DFT results

Task: estimate the r²SCAN result for N at the Σ17 (530)[001] symmetric tilt boundary in bcc Mo (one solute atom per 0.87 nm²) (remark: only its sign was checked against measurements).
Answer: ΔW_sep per solute atom (Rice-Wang), as-cleaved solute site, negative for embrittlement -0.65 eV and work of separation with solute minus that without, per area (solute not moved to another surface site after cleavage) -0.12 J/m^2

Q: What does r²SCAN give for S substituting for Co at the Σ5 (310)[001] symmetric tilt grain boundary in fluorite CoSi2 (one solute atom per 0.89 nm²) (remark: not checked against measurements; a lower, rearranged form isn't counted; the host has moments that may be an artifact; the fracture surfaces are metastable)?
A: The ΔW_sep per solute atom (Rice-Wang), as-cleaved solute site, negative for embrittlement is -3.20 eV, the work of separation with solute minus that without, per area (solute not moved to another surface site after cleavage) is -0.57 J/m^2 and the ΔE_seg,surf vs substitutional site in bulk CoSi₂, as-cleaved solute position, negative if bound is -3.68 eV.

Q: What does GGA-PBEsol give for Mn segregated at the Σ5 (210)[001] symmetric tilt grain boundary in fcc Ir (one solute atom per 0.83 nm²) (remark: only its sign in r2SCAN was checked against measurements; the fracture surfaces are metastable)?
A: The Rice-Wang change in work of separation per solute atom, solute at its most stable site on either fracture surface (negative if embrittling) is -0.81 eV.

Task: estimate the r2SCAN+rVV10 result for Co at the coincidence interface of Cu(111) with two sheets of graphene (one solute atom per 0.66 nm², matched at 12:13 surface cells, rotated by 16.1°, graphene strained by -1.5% and -1.5%) (remark: the same calculation in r2SCAN missed its lab check; an idealized interface, with no sites tried inside the graphene).
Answer: per-solute change in Griffith work of fracture with the solute retained on the graphene surface (Rice-Wang theory, negative if embrittling) 3.60 eV and change in the work of separation per area (solute on the graphene fracture surface) 0.88 J/m²

Task: estimate the GGA-PBEsol result for Cl at the fcc Cu Σ13 (320)[001] symmetric tilt boundary (one solute atom per 0.69 nm²) (remark: only its sign in r2SCAN was checked against measurements).
Answer: ΔW_sep per solute atom (Rice-Wang), as-cleaved solute site, negative for embrittlement -2.42 eV

Q: What does GGA-PBEsol give for H segregant at the coincidence interface between Ir(111) and β-Si₃N₄(0001) (one solute atom per 1.60 nm², matched at 25:3 surface cells, rotated by 30°, Si3N4 strained by 3.2% and 3.2%) (remark: the same calculation in r2SCAN missed its lab check; an idealized interface, with no sites tried inside the Si3N4; includes a transfer of charge that parted faces wouldn't have)?
A: The change in ideal work of separation per segregant atom, Rice-Wang thermodynamic model, segregant on the Si₃N₄ fracture surface (negative if embrittling) is -0.51 eV.

Q: What does GGA-PBEsol give for the Σ5 (310)[001] symmetric tilt coincidence-site-lattice boundary in CsCl-type NiAl with W occupying the Al site (one solute atom per 0.78 nm²) (remark: not checked against measurements)?
A: The Rice-Wang change in work of separation per solute atom, solute at its most stable site on either fracture surface (negative if embrittling) is -0.04 eV.

Task: estimate the GGA-PBEsol result for Mn substituting for Rh at the Σ5 (310)[001] symmetric tilt grain boundary in CsCl-type RhAl (one solute atom per 0.84 nm²) (remark: not checked against measurements).
Answer: Rice-Wang change in work of separation per solute atom, solute at its most stable site on either fracture surface (negative if embrittling) -1.10 eV

Task: estimate the r²SCAN result for interstitial B at the coincidence interface of Si-terminated CoSi2(111) with N-terminated WC-type TaN(0001) (one solute atom per 0.86 nm², matched at 7:12 surface cells, rotated by 10.9°, TaN strained by -2.2% and -2.2%) (remark: this method missed its lab check; an idealized interface, with no sites tried inside the TaN; a lower structure may exist; the clean interface may be only metastable; the conductor would break within itself first; the fracture surfaces are metastable).
Answer: change in ideal work of separation per segregant atom, Rice-Wang thermodynamic model, segregant on the TaN fracture surface (negative if embrittling) -1.47 eV and ΔW_sep (solute on the TaN fracture surface) -0.28 J/m^2

Task: estimate the GGA-PBEsol result for C impurity at the (112̄4) symmetric tilt boundary with [11̄00] tilt axis in hexagonal close-packed Ru (one solute atom per 0.65 nm²) (remark: only its sign in r2SCAN was checked against measurements).
Answer: Rice-Wang change in work of separation per solute atom, solute at its most stable site on either fracture surface (negative if embrittling) -0.38 eV

Task: estimate the GGA-PBEsol result for Mn substituting for Ru at the Σ5 (310)[001] symmetric tilt grain boundary in CsCl-type RuAl (one solute atom per 0.84 nm²) (remark: not checked against measurements; the host has moments that may be an artifact).
Answer: Rice-Wang change in work of separation per solute atom, solute at its most stable site on either fracture surface (negative if embrittling) -0.80 eV

Task: estimate the RPBE result for W on the Si site at the (113) twin boundary in C54 TiSi₂ (one solute atom per 0.72 nm², with a the shortest axis and c the longest) (remark: not checked against measurements; the fracture surfaces are metastable).
Answer: Rice-Wang change in work of separation per solute atom, solute at its most stable site on either fracture surface (negative if embrittling) 0.17 eV